At the HSE06 on r²SCAN geometries level, an O atom (bonded to 3 Ga at 1.85 to 1.92 Å) in gallium zinc oxide (amorphous, 5 Ga per 1 Zn) (defect-free, quenched sample 6) (remark: such values missed their lab check; a learned potential made the glass) shows a quadrupole coupling C_Q of ¹⁷O of 5.59 MHz.
At the HSE06 on r²SCAN geometries level, an O atom (bonded to 3 Ga; 3.33 Å from the defect) at an O vacancy holding one H (charge +1; as H on metal; the missing O was bonded to 3 Ga; nearest metals Ga at 1.8 Å, Ga at 1.9 Å, Ga at 2.2 Å, Ga at 3.6 Å and Ga at 3.8 Å) in indium gallium oxide (amorphous, 1 In per 5 Ga) (remark: such values missed their lab check; a learned potential made the glass) shows a quadrupole coupling C_Q of ¹⁷O of 6.01 MHz.